First-principles data

intermetallic RhPtCu6 (#187)
functional: PBE
formation energy: -0.03 eV/atom